Relaxed structures from a DFT study of a Ge vacancy near the interface of SiO2 on Ge(001)

They can include metastable forms and reference structures, such as a clean host or a free molecule. Learned potentials proposed many of the starting structures, and made any amorphous part.

A periodic cell (Ge95H4O71Si30, charge +1, net moment 1 μB), relaxed in HSE06:
200
Lattice="11.3532 0 0 0 11.3532 0 -0.0758 -0.4005 28.642" pbc="T T T"
O 8.085 7.909 0.018
O 11.286 5.755 0.435
O 5.625 11.225 0.414
Ge 9.847 10.129 0.628
Ge 6.911 6.875 0.814
Ge 10.258 4.402 0.91
Ge 6.686 1.125 1.059
Ge 1.999 1.858 1.114
Ge 3.653 3.698 1.072
Ge 4.498 10.048 1.074
Ge 1.131 6.818 1.173
Ge 8.41 5.481 2.185
Ge 11.168 8.611 2.188
Ge 0.051 2.758 2.309
Ge 5.634 8.332 2.341
Ge 8.442 11.28 2.268
Ge 5.46 2.73 2.402
Ge 2.695 5.471 2.444
Ge 2.843 11.3 2.394
Ge 9.806 7.039 3.593
Ge 9.89 1.345 3.662
Ge 7.013 4.128 3.705
Ge 4.165 6.945 3.729
Ge 7.089 9.785 3.711
Ge 1.316 9.872 3.7
Ge 4.204 1.28 3.905
Ge 1.308 4.128 3.902
Ge 8.474 2.725 5.124
Ge 11.206 5.635 5.133
Ge 2.729 8.386 5.107
Ge 8.465 8.379 5.14
Ge 11.277 -0.044 5.155
Ge 5.591 5.552 5.151
Ge 5.662 11.183 5.18
Ge 2.756 2.711 5.271
Ge 7.068 1.295 6.549
Ge 7.012 6.976 6.534
Ge 4.161 9.784 6.528
Ge 9.882 9.823 6.532
Ge 4.167 4.147 6.636
Ge 9.862 4.189 6.585
Ge 1.315 6.973 6.582
Ge 1.323 1.358 6.678
Ge 5.578 8.37 7.935
Ge 5.635 2.708 7.973
Ge 8.401 5.564 7.972
Ge 11.277 8.419 7.983
Ge 2.749 11.196 7.967
Ge 8.467 11.229 7.956
Ge 11.323 2.869 8.144
Ge 2.683 5.521 8.088
Ge 4.187 1.268 9.332
Ge 7.006 9.796 9.32
Ge 9.874 1.32 9.363
Ge 7.032 4.126 9.409
Ge 4.183 6.961 9.38
Ge 9.856 6.958 9.354
Ge 1.34 9.814 9.418
Ge 0.007 5.411 10.611
Ge 2.746 2.676 10.747
Ge 11.261 -0.086 10.793
Ge 8.444 2.675 10.795
Ge 5.593 5.539 10.796
Ge 2.783 8.382 10.781
Ge 8.407 8.39 10.803
Ge 5.593 11.182 10.818
Ge 9.937 4.057 12.144
Ge 1.374 6.893 12.09
Ge 7.034 1.237 12.185
Ge 1.336 1.296 12.232
Ge 4.174 4.085 12.165
Ge 6.992 6.97 12.218
Ge 4.169 9.778 12.236
Ge 9.802 9.865 12.164
Ge 11.267 8.419 13.435
Ge 8.469 5.502 13.51
Ge 5.616 2.608 13.593
Ge 2.784 5.513 13.569
Ge 2.74 -0.18 13.661
Ge 8.398 -0.135 13.707
Ge 11.282 2.68 13.701
Ge 5.56 8.366 13.694
Ge 9.919 6.957 14.795
Ge 7.075 4.056 14.936
Ge 4.156 1.244 15.039
Ge 1.304 9.711 15.046
Ge 9.843 1.26 15.149
Ge 1.331 4.202 15.053
Ge 4.122 6.935 15.084
Ge 6.955 9.778 15.129
Ge 0.371 6.162 16.21
Ge 8.675 8.437 16.242
Ge 3.031 2.991 16.303
Ge 5.491 5.296 16.302
Ge 2.224 7.843 16.33
Ge 8.773 3.056 16.401
Ge 5.525 -0.125 16.54
H 9.844 4.141 16.537
Ge 10.996 10.879 16.483
O 4.256 4.152 16.822
O 9.892 9.556 16.798
O 6.604 1.006 17.348
O 6.449 5.668 17.75
O 8.257 7.611 17.725
O 2.443 2.342 17.842
O 10.865 6.038 17.76
H 2.52 8.212 17.781
O 4.603 10.41 17.825
O 8.343 2.722 18.084
O 5.706 8.074 18.12
O -0.039 -0.056 18.175
Si 6.932 7.055 18.441
Si 7.027 1.941 18.604
O 1.238 4.485 18.748
Si 5.188 9.369 18.932
O 5.867 2.971 18.995
Si 2.233 3.285 19.139
Si 0.145 5.585 19.177
O 8.981 10.596 19.335
Si 10.584 10.735 19.518
O 3.581 3.998 19.621
O 6.445 9.99 19.698
O 7.293 1.094 19.941
O 0.828 6.875 19.877
O 11.088 9.252 19.894
O 7.285 6.988 20.034
O 4.089 8.881 19.985
Si 5.067 3.749 20.139
O 10.39 4.925 20.125
Si 7.657 10.901 20.196
O 1.687 2.409 20.376
O 5.629 5.203 20.471
O 10.896 0.397 20.732
Si 0.526 8.188 20.776
O 9.578 2.631 21.202
Si 6.906 5.869 21.156
Si 9.59 4.24 21.339
O 8.084 4.786 21.296
O 1.889 8.889 21.296
Si 3.424 8.407 21.372
O 3.391 6.786 21.508
O 5.066 2.97 21.554
O 7.87 10.639 21.765
Si 10.471 1.451 21.872
Si 1.65 2.906 21.921
O 1.712 4.551 21.851
O 11.101 7.686 22.109
Si 2.694 5.699 22.496
O 0.381 2.173 22.565
O 6.509 6.391 22.645
O 4.203 9.104 22.605
O 10.318 4.601 22.742
O 2.888 2.442 22.83
Si 4.263 3.28 22.927
O 9.694 0.657 23.047
Si 8.207 0.055 23.147
O 3.897 4.844 23.174
O 7.205 1.295 23.39
O 1.784 6.576 23.505
O 4.877 0.161 23.575
Si 0.388 7.41 23.576
Si 4.371 10.024 23.925
O 5.151 2.741 24.137
Si 5.83 1.285 24.229
Si 9.925 5.16 24.2
O 8.34 5.356 24.155
Si 7.073 6.326 24.173
O 0.648 8.845 24.258
O 8 10.363 24.356
O 10.695 6.555 24.451
O 7.549 7.81 24.55
O 2.932 10.188 24.62
O 5.517 9.404 24.898
Si 7.115 9.249 25.116
Si 1.653 9.512 25.315
O 10.232 4.16 25.436
O 6.139 5.742 25.385
O 6.118 1.031 25.807
O 8.309 2.467 26.1
O 0.825 10.593 26.204
O 2.221 8.337 26.272
Si 9.207 3.717 26.609
H 9.613 7.836 26.68
O 7.529 9.292 26.691
Si 6.88 2.081 26.772
Si 6.538 5 26.788
O 6.014 3.465 26.856
O 8.167 4.941 26.953
Si 8.642 8.501 27.571
Si 0.825 10.877 27.799
Si 2.439 8.366 27.861
O 9.944 3.276 27.969
O 1.684 0.861 28.091
O 5.941 5.779 28.088
O 7.183 1.493 28.23
O 3.941 8.799 28.244
H 3.944 3.652 28.281
O 10.758 -0.308 28.549
O 2.047 6.932 28.451
O 1.469 9.532 28.489

A periodic cell (Ge95H4O71Si30), relaxed in HSE06:
200
Lattice="11.3532 0 0 0 11.3532 0 -0.0758 -0.4005 28.642" pbc="T T T"
O 11.266 5.775 0.449
O 5.619 11.227 0.428
Ge 9.842 10.127 0.657
Ge 6.905 6.879 0.825
Ge 10.252 4.41 0.928
Ge 6.674 1.131 1.079
Ge 1.986 1.86 1.131
Ge 3.639 3.698 1.086
Ge 4.489 10.056 1.099
Ge 1.125 6.822 1.192
Ge 8.401 5.482 2.204
Ge 11.17 8.614 2.219
Ge 0.046 2.767 2.331
Ge 8.438 11.288 2.286
Ge 5.447 2.738 2.424
Ge 5.625 8.332 2.358
Ge 2.829 11.308 2.42
Ge 2.686 5.469 2.463
Ge 9.808 7.032 3.616
Ge 9.883 1.353 3.682
Ge 6.997 4.135 3.73
Ge 4.155 6.947 3.748
Ge 7.082 9.787 3.724
Ge 1.309 9.88 3.736
Ge 4.186 1.294 3.933
Ge 1.302 4.131 3.932
Ge 8.472 2.74 5.142
Ge 2.707 8.37 5.136
Ge 8.462 8.375 5.15
Ge 11.282 -0.019 5.19
Ge 5.561 5.541 5.184
Ge 11.206 5.632 5.185
Ge 5.649 11.187 5.192
Ge 2.745 2.726 5.325
Ge 7.063 1.296 6.55
Ge 7.001 6.978 6.534
Ge 4.149 9.784 6.533
Ge 9.878 9.824 6.533
Ge 9.879 4.149 6.626
Ge 1.359 6.927 6.643
Ge 1.279 1.409 6.746
Ge 4.113 4.195 6.71
Ge 5.574 8.373 7.943
Ge 5.626 2.717 7.966
Ge 8.394 5.553 7.961
Ge 11.284 8.411 7.973
Ge 2.731 11.203 7.967
Ge 8.453 11.217 7.962
Ge 0.015 2.97 8.328
Ge 2.554 5.407 8.315
Ge 4.192 1.261 9.317
Ge 9.862 1.316 9.318
Ge 4.171 6.949 9.328
Ge 9.856 6.948 9.329
Ge 7.003 9.786 9.315
Ge 7.028 4.123 9.411
Ge 1.334 9.809 9.42
Ge 0.056 5.334 10.477
Ge 2.737 2.701 10.691
Ge 11.242 -0.082 10.773
Ge 8.442 2.652 10.779
Ge 5.585 5.553 10.777
Ge 2.795 8.368 10.759
Ge 8.413 8.376 10.788
Ge 5.588 11.177 10.809
Ge 1.367 6.857 12.026
Ge 4.174 4.079 12.138
Ge 9.954 4.053 12.091
Ge 9.805 9.855 12.149
Ge 7.027 1.233 12.176
Ge 1.339 1.304 12.191
Ge 6.995 6.961 12.204
Ge 4.16 9.77 12.221
Ge 11.274 8.389 13.392
Ge 2.777 5.505 13.536
Ge 8.486 5.487 13.474
Ge 2.73 -0.178 13.633
Ge 5.61 2.609 13.578
Ge 8.395 -0.148 13.688
Ge 11.284 2.677 13.669
Ge 5.559 8.361 13.675
Ge 9.922 6.946 14.774
Ge 7.084 4.055 14.912
Ge 4.149 1.238 15.019
Ge 1.329 4.198 15.031
Ge 1.3 9.695 15.007
Ge 9.849 1.25 15.12
Ge 4.118 6.922 15.054
Ge 6.95 9.77 15.116
Ge 0.375 6.158 16.191
Ge 8.672 8.424 16.219
Ge 3.03 2.986 16.28
Ge 5.492 5.289 16.28
Ge 2.227 7.838 16.302
Ge 8.78 3.046 16.371
Ge 5.52 -0.126 16.523
H 9.856 4.126 16.516
Ge 10.993 10.86 16.452
O 4.273 4.128 16.803
O 9.877 9.55 16.795
O 6.591 1.007 17.347
O 8.25 7.591 17.703
O 2.444 2.348 17.83
O 6.42 5.667 17.753
O 10.881 6.044 17.756
H 2.519 8.213 17.753
O 4.599 10.419 17.822
O 8.356 2.715 18.062
O 5.705 8.084 18.113
O -0.042 -0.07 18.15
Si 6.923 7.052 18.426
Si 7.041 1.941 18.59
O 1.244 4.484 18.764
Si 5.186 9.377 18.923
O 5.896 2.979 19.008
Si 2.251 3.288 19.127
Si 0.155 5.595 19.173
O 8.983 10.569 19.33
Si 10.585 10.733 19.495
O 3.601 4.011 19.592
O 6.438 9.999 19.698
O 7.321 1.093 19.927
O 0.838 6.882 19.881
O 11.105 9.263 19.903
O 7.274 6.994 20.024
O 4.092 8.886 19.984
Si 5.076 3.752 20.136
O 10.398 4.944 20.128
Si 7.662 10.897 20.185
O 1.731 2.405 20.374
O 5.632 5.198 20.501
O 10.885 0.419 20.695
Si 0.537 8.193 20.78
O 9.573 2.65 21.196
Si 6.91 5.886 21.159
Si 9.598 4.259 21.339
O 8.096 4.812 21.303
O 1.899 8.891 21.309
Si 3.436 8.412 21.373
O 5.041 2.957 21.544
O 3.404 6.79 21.51
Si 10.469 1.461 21.847
O 1.727 4.552 21.843
O 7.87 10.639 21.757
Si 1.663 2.907 21.914
O 11.11 7.691 22.113
O 0.383 2.176 22.539
Si 2.704 5.7 22.492
O 6.522 6.417 22.649
O 4.217 9.108 22.605
O 10.329 4.605 22.746
O 2.881 2.448 22.853
Si 4.264 3.279 22.927
O 9.699 0.661 23.023
Si 8.213 0.056 23.135
O 3.906 4.845 23.172
O 7.211 1.295 23.386
O 1.792 6.572 23.503
O 4.881 0.165 23.579
Si 0.398 7.41 23.58
Si 4.384 10.024 23.929
O 5.164 2.744 24.13
Si 5.84 1.287 24.23
Si 9.931 5.161 24.204
O 8.347 5.363 24.151
Si 7.084 6.338 24.179
O 0.664 8.842 24.264
O 8.017 10.366 24.346
O 10.706 6.554 24.454
O 7.569 7.816 24.564
O 2.946 10.179 24.628
O 5.537 9.409 24.895
Si 7.136 9.258 25.122
Si 1.665 9.509 25.328
O 10.231 4.158 25.438
O 6.146 5.753 25.387
O 6.126 1.033 25.806
O 8.315 2.464 26.113
O 0.836 10.594 26.207
O 2.229 8.334 26.285
Si 9.211 3.718 26.619
H 9.624 7.859 26.694
O 7.549 9.317 26.693
Si 6.881 2.084 26.781
O 6.015 3.47 26.841
Si 6.54 5.006 26.792
O 8.169 4.942 26.949
Si 8.648 8.514 27.588
Si 0.817 10.876 27.807
Si 2.436 8.366 27.878
O 9.951 3.286 27.977
O 1.671 0.86 28.102
O 5.939 5.772 28.093
O 7.162 1.502 28.242
H 3.932 3.65 28.294
O 3.933 8.808 28.262
O 10.741 -0.318 28.537
O 2.041 6.931 28.462
O 1.458 9.528 28.494
O 7.989 7.499 28.634

A periodic cell (Ge95H4O71Si30, net moment 2 μB), relaxed in HSE06:
200
Lattice="11.3532 0 0 0 11.3532 0 -0.0758 -0.4005 28.642" pbc="T T T"
O 11.299 5.732 0.418
O 5.625 11.218 0.403
Ge 9.84 10.119 0.643
Ge 6.914 6.87 0.814
Ge 10.259 4.392 0.912
Ge 6.684 1.117 1.058
Ge 1.992 1.85 1.118
Ge 3.643 3.691 1.069
Ge 4.498 10.044 1.073
Ge 1.129 6.805 1.167
Ge 8.41 5.476 2.182
Ge 11.168 8.597 2.184
Ge 0.047 2.75 2.316
Ge 5.637 8.329 2.341
Ge 8.437 11.276 2.276
Ge 5.456 2.727 2.39
Ge 2.697 5.468 2.446
Ge 2.843 11.294 2.391
Ge 9.803 7.034 3.593
Ge 9.884 1.337 3.67
Ge 7.006 4.122 3.693
Ge 4.169 6.943 3.734
Ge 7.088 9.779 3.722
Ge 1.317 9.859 3.687
Ge 4.21 1.273 3.899
Ge 1.309 4.124 3.905
Ge 11.282 -0.066 5.143
Ge 8.456 2.724 5.116
Ge 11.199 5.633 5.128
Ge 2.728 8.389 5.107
Ge 8.465 8.372 5.149
Ge 5.595 5.543 5.152
Ge 5.661 11.179 5.19
Ge 2.762 2.697 5.264
Ge 7.013 6.97 6.547
Ge 4.16 9.784 6.543
Ge 9.88 9.819 6.541
Ge 1.314 1.333 6.649
Ge 7.063 1.293 6.562
Ge 4.167 4.146 6.628
Ge 9.85 4.171 6.56
Ge 1.322 6.971 6.57
Ge 5.619 2.706 7.984
Ge 8.417 5.554 7.974
Ge 5.565 8.354 7.951
Ge 11.285 8.41 7.985
Ge 2.752 11.214 7.977
Ge 8.479 11.239 7.972
Ge 0.022 2.905 8.08
Ge 2.619 5.455 8.073
Ge 9.913 1.355 9.333
Ge 7.004 9.795 9.325
Ge 4.133 1.325 9.375
Ge 7.031 4.127 9.409
Ge 4.146 6.922 9.36
Ge 9.903 6.917 9.37
Ge 1.344 9.818 9.418
Ge 2.63 2.817 10.712
Ge 0.08 5.386 10.663
Ge 5.584 -0.149 10.808
Ge 11.275 -0.061 10.788
Ge 8.467 2.684 10.783
Ge 5.579 5.533 10.797
Ge 2.786 8.376 10.779
Ge 8.426 8.38 10.795
Ge 1.377 6.918 12.125
Ge 7.044 1.25 12.174
Ge 1.363 1.319 12.227
Ge 4.17 4.067 12.171
Ge 9.943 4.07 12.158
Ge 6.992 6.968 12.207
Ge 4.173 9.784 12.23
Ge 9.814 9.877 12.15
Ge 8.466 5.508 13.515
Ge 11.274 8.45 13.45
Ge 5.631 2.624 13.591
Ge 2.804 5.524 13.576
Ge 2.741 -0.17 13.657
Ge 8.404 -0.129 13.695
Ge 11.284 2.672 13.702
Ge 5.565 8.37 13.688
Ge 9.921 6.97 14.792
Ge 7.084 4.062 14.948
Ge 4.17 1.252 15.031
Ge 1.335 4.206 15.046
Ge 4.132 6.943 15.092
Ge 1.317 9.729 15.058
Ge 6.963 9.783 15.123
Ge 9.845 1.26 15.151
Ge 0.375 6.164 16.2
Ge 8.682 8.446 16.246
Ge 3.038 2.998 16.294
Ge 5.494 5.298 16.308
Ge 2.226 7.848 16.33
Ge 8.784 3.059 16.404
Ge 5.531 -0.119 16.532
Ge 11.002 10.885 16.486
H 9.868 4.13 16.552
O 4.254 4.161 16.838
O 9.901 9.559 16.819
O 6.613 1 17.362
O 8.252 7.625 17.734
O 2.447 2.347 17.839
O 6.447 5.672 17.766
O 10.872 6.045 17.76
H 2.507 8.204 17.789
O 4.609 10.421 17.828
O 8.354 2.725 18.094
O 5.699 8.076 18.136
O -0.04 -0.048 18.186
Si 6.931 7.061 18.445
Si 7.039 1.942 18.607
O 1.242 4.487 18.761
Si 5.185 9.379 18.934
O 5.877 2.971 19.004
Si 2.239 3.284 19.134
Si 0.147 5.59 19.174
O 8.978 10.589 19.341
Si 10.58 10.737 19.519
O 3.586 3.995 19.627
O 6.438 9.996 19.713
O 7.303 1.099 19.95
O 0.829 6.877 19.885
O 11.088 9.257 19.907
O 7.282 6.995 20.043
O 4.082 8.9 19.991
Si 5.072 3.748 20.141
O 10.391 4.933 20.127
Si 7.657 10.903 20.199
O 1.693 2.407 20.375
O 5.629 5.2 20.487
O 10.885 0.4 20.737
Si 0.524 8.188 20.781
O 9.576 2.639 21.208
Si 6.906 5.876 21.162
Si 9.592 4.249 21.34
O 8.087 4.795 21.304
O 1.885 8.886 21.311
Si 3.423 8.411 21.373
O 3.396 6.788 21.504
O 5.066 2.964 21.556
O 7.875 10.64 21.769
Si 10.467 1.456 21.875
Si 1.651 2.907 21.917
O 1.714 4.553 21.85
O 11.096 7.683 22.113
Si 2.696 5.7 22.491
O 0.381 2.176 22.563
O 4.203 9.1 22.61
O 10.322 4.606 22.745
O 6.51 6.398 22.652
O 2.885 2.445 22.832
Si 4.263 3.28 22.926
Si 8.206 0.059 23.148
O 9.691 0.667 23.054
O 3.898 4.845 23.17
O 7.2 1.296 23.387
O 1.788 6.577 23.501
O 4.872 0.163 23.571
Si 0.391 7.409 23.578
Si 4.37 10.026 23.927
O 5.148 2.741 24.139
Si 5.827 1.285 24.228
Si 9.928 5.161 24.204
O 8.345 5.367 24.156
Si 7.073 6.33 24.18
O 0.651 8.845 24.255
O 7.999 10.366 24.355
O 10.706 6.551 24.458
O 7.544 7.815 24.562
O 2.93 10.192 24.621
O 5.517 9.412 24.9
Si 7.115 9.256 25.124
Si 1.652 9.512 25.317
O 10.23 4.154 25.435
O 6.14 5.738 25.386
O 6.116 1.024 25.802
O 8.308 2.459 26.091
O 0.821 10.591 26.201
O 2.223 8.335 26.267
Si 9.206 3.708 26.609
H 9.619 7.87 26.668
O 7.529 9.309 26.696
Si 6.882 2.072 26.77
O 6.015 3.456 26.849
Si 6.537 4.993 26.791
O 8.165 4.931 26.947
Si 8.643 8.511 27.574
Si 0.816 10.871 27.799
Si 2.437 8.361 27.859
O 9.94 3.264 27.967
O 1.67 0.856 28.089
O 5.937 5.765 28.09
O 7.187 1.48 28.223
O 3.938 8.793 28.24
H 3.923 3.644 28.274
O 2.041 6.925 28.439
O 10.744 -0.322 28.538
O 1.464 9.525 28.481
O 8.004 7.481 28.618

A periodic cell (Ge95H4O71Si30, charge -1, net moment 1 μB), relaxed in HSE06:
200
Lattice="11.3532 0 0 0 11.3532 0 -0.0758 -0.4005 28.642" pbc="T T T"
O 11.274 5.761 0.426
O 5.617 11.228 0.414
Ge 9.827 10.124 0.668
Ge 6.909 6.877 0.816
Ge 10.251 4.408 0.925
Ge 6.668 1.13 1.078
Ge 1.975 1.862 1.125
Ge 3.626 3.701 1.079
Ge 4.488 10.059 1.093
Ge 1.117 6.818 1.185
Ge 8.398 5.483 2.196
Ge 11.163 8.611 2.212
Ge 0.041 2.768 2.332
Ge 5.629 8.337 2.348
Ge 8.43 11.295 2.293
Ge 5.438 2.742 2.41
Ge 2.826 11.313 2.409
Ge 2.681 5.474 2.461
Ge 9.802 7.033 3.612
Ge 9.877 1.356 3.688
Ge 6.991 4.134 3.715
Ge 4.156 6.953 3.743
Ge 7.078 9.79 3.729
Ge 1.307 9.884 3.718
Ge 4.187 1.293 3.923
Ge 1.299 4.134 3.932
Ge 8.457 2.748 5.136
Ge 2.703 8.386 5.122
Ge 11.286 -0.022 5.181
Ge 5.561 5.539 5.173
Ge 11.196 5.641 5.174
Ge 8.458 8.377 5.151
Ge 5.645 11.19 5.197
Ge 2.748 2.72 5.315
Ge 6.993 6.98 6.536
Ge 4.144 9.79 6.54
Ge 9.872 9.831 6.534
Ge 7.055 1.301 6.559
Ge 9.878 4.138 6.61
Ge 1.372 6.933 6.619
Ge 1.275 1.402 6.73
Ge 4.114 4.201 6.694
Ge 8.396 5.548 7.947
Ge 5.605 2.718 7.974
Ge 5.558 8.363 7.952
Ge 11.29 8.409 7.956
Ge 2.732 11.22 7.975
Ge 8.463 11.234 7.973
Ge 0.085 3.04 8.291
Ge 2.482 5.35 8.27
Ge 9.91 1.355 9.28
Ge 4.132 6.905 9.29
Ge 9.875 6.929 9.323
Ge 7.003 9.785 9.312
Ge 4.16 1.291 9.359
Ge 7.027 4.122 9.405
Ge 1.334 9.808 9.414
Ge 0.054 5.344 10.538
Ge 2.668 2.758 10.703
Ge 2.798 8.355 10.742
Ge 11.251 -0.067 10.761
Ge 8.457 2.649 10.759
Ge 5.566 5.542 10.765
Ge 8.422 8.366 10.776
Ge 5.588 11.178 10.799
Ge 1.373 6.87 12.046
Ge 9.943 4.047 12.108
Ge 4.181 4.056 12.147
Ge 9.815 9.856 12.131
Ge 7.037 1.233 12.166
Ge 1.358 1.289 12.206
Ge 6.991 6.95 12.187
Ge 4.162 9.762 12.212
Ge 11.281 8.405 13.398
Ge 2.789 5.5 13.535
Ge 8.475 5.486 13.481
Ge 5.629 2.614 13.577
Ge 2.73 11.158 13.638
Ge 8.402 -0.152 13.675
Ge 11.283 2.658 13.668
Ge 5.562 8.352 13.664
Ge 9.925 6.949 14.766
Ge 7.095 4.047 14.93
Ge 4.16 1.233 15.009
Ge 1.33 4.187 15.022
Ge 1.311 9.688 15.025
Ge 9.85 1.238 15.123
Ge 4.125 6.915 15.054
Ge 6.956 9.764 15.105
Ge 0.376 6.146 16.18
Ge 8.677 8.424 16.216
Ge 3.034 2.979 16.27
Ge 5.492 5.277 16.283
Ge 2.23 7.821 16.305
Ge 8.793 3.035 16.38
Ge 5.525 -0.13 16.513
H 9.883 4.099 16.537
Ge 10.997 10.852 16.455
O 4.262 4.13 16.818
O 9.878 9.546 16.816
O 6.599 0.99 17.358
O 8.245 7.59 17.703
O 2.444 2.342 17.827
O 6.415 5.659 17.764
O 10.879 6.039 17.751
H 2.515 8.18 17.762
O 4.605 10.417 17.822
O 8.361 2.705 18.076
O 5.7 8.074 18.127
O -0.039 -0.077 18.161
Si 6.923 7.045 18.425
Si 7.044 1.933 18.591
O 1.241 4.48 18.769
Si 5.183 9.375 18.922
O 5.895 2.973 19.004
Si 2.248 3.28 19.119
Si 0.149 5.59 19.164
O 8.976 10.574 19.332
Si 10.579 10.727 19.496
O 3.595 4 19.603
O 6.433 9.991 19.71
O 7.309 1.092 19.938
O 0.831 6.874 19.882
O 11.085 9.253 19.914
O 7.277 6.985 20.026
O 4.084 8.895 19.986
Si 5.076 3.744 20.131
O 10.392 4.941 20.125
Si 7.655 10.896 20.187
O 1.721 2.4 20.369
O 5.627 5.191 20.505
O 10.881 0.406 20.706
Si 0.527 8.183 20.78
O 9.575 2.643 21.195
Si 6.908 5.878 21.158
Si 9.595 4.253 21.336
O 8.091 4.8 21.306
O 1.888 8.884 21.307
Si 3.427 8.41 21.368
O 5.047 2.947 21.54
O 3.399 6.787 21.502
Si 10.467 1.455 21.849
O 1.72 4.548 21.843
O 7.872 10.634 21.759
Si 1.658 2.902 21.907
O 11.105 7.678 22.116
O 0.382 2.171 22.54
Si 2.702 5.695 22.484
O 6.52 6.412 22.648
O 4.204 9.1 22.607
O 10.325 4.6 22.743
O 2.88 2.444 22.842
Si 4.263 3.273 22.918
O 9.694 0.662 23.03
Si 8.209 0.054 23.135
O 3.905 4.84 23.16
O 7.204 1.293 23.379
O 1.796 6.568 23.5
O 4.876 0.161 23.57
Si 0.4 7.403 23.581
Si 4.375 10.023 23.926
O 5.156 2.739 24.126
O 8.35 5.371 24.147
Si 5.834 1.283 24.224
Si 9.931 5.155 24.203
Si 7.08 6.337 24.178
O 0.663 8.838 24.258
O 8.008 10.366 24.346
O 10.715 6.542 24.458
O 7.557 7.818 24.564
O 2.936 10.185 24.622
O 5.527 9.41 24.893
Si 7.125 9.26 25.126
Si 1.657 9.509 25.326
O 10.226 4.145 25.43
O 6.143 5.746 25.381
O 6.121 1.025 25.798
O 8.311 2.452 26.102
O 0.824 10.594 26.198
O 2.226 8.335 26.277
Si 9.207 3.705 26.616
H 9.637 7.916 26.674
O 7.535 9.325 26.693
Si 6.879 2.075 26.775
O 6.011 3.46 26.827
Si 6.535 4.997 26.79
O 8.164 4.929 26.934
Si 8.646 8.527 27.585
Si 0.801 10.875 27.801
Si 2.43 8.367 27.875
O 9.946 3.277 27.971
O 1.65 0.862 28.092
O 5.932 5.758 28.088
O 7.162 1.493 28.233
H 3.912 3.65 28.284
O 3.927 8.812 28.252
O 10.72 -0.328 28.519
O 2.034 6.932 28.452
O 1.448 9.53 28.481
O 7.996 7.453 28.573
